Compound & Space group & Theory & Electron band mass [m_e] & experiment \\
\hline
Ca3 Cd1 Mg1 O5 & Cm & HSE06 with spin-orbit coupling where it matters, over all directions & 0.40 & - \\
Cu3Ga2Al9O18 & P-1 & r2SCAN, without spin-orbit coupling, over all directions & 0.49 & - \\
Ga1 O4 Ta1 & I4$_{1}$md & HSE06 with spin-orbit coupling where it matters, over all directions & 0.94 & - \\
BaMgO2 & P3121 & HSE06 with spin-orbit coupling where it matters, over all directions & 0.45 & - \\
15R-SiC & R3m & r2SCAN, without spin-orbit coupling, over all directions & 0.50 & electron mass = 1 m_e (15R) \\
Al1 As1 O4 & P2$_{1}$/c & r2SCAN+rVV10 & 0.45 & - \\
Cd1 Cl1 H1 O1 & P6$_{3}$mc & r2SCAN+rVV10, without spin-orbit coupling, over all directions & 0.33 & - \\
MgZn2Be3Te6 & I-42d & r2SCAN+rVV10, without spin-orbit coupling, over all directions & 0.46 & - \\